First-principles data

crystal & system & theory & remark & doping-induced shift of the lowest sublevel of the split E$_c$ (minority spin, ↓) [eV] & spectral weight of the lowest level of the split conduction band edge (minority spin) [%] & energy shift on doping of the second-lowest component of the split conduction band minimum in the minority-spin channel [eV] & minority-spin spectral weight of the second-lowest level of the split conduction band edge [%] \\
\hline
AlN in the P63mc structure containing 6.7×10²⁰ tellurium impurities per cubic centimeter on 1.39% of the nitrogen lattice positions & neutral dopant superlattice, lattice fixed at the undoped r2SCAN value, C$_s$ site, without SOC & TASK on r²SCAN geometries & not checked against measurements & -0.118 & 78 & 0.407 & 13 \\